| Compound | Space group | System | Method | Remark | ΔE_sub [eV] |
|---|---|---|---|---|---|
| AgGaO2 | Pna21 | Cd substituting for Ga, 1 in 8 | PET-OMat-S+D3(BJ) (machine-learned potential) | - | 3.29 |
| HfRhNi2 | P4/mmm | Co substituting for Rh, 1 in 8 | r2SCAN | - | 1.03 |
| HgZnTe2 | P2 | Li substituting for Zn (site 2 of 2), 1 in 6 | SG4 | doubtful: it includes the strain energy of another functional's geometry | -0.23 |
| LaRh₆Si₃Sb | No. 187 | Ge incorporated on the Si sublattice (GeSi), 1 out of 9 | r2SCAN | - | 0.45 |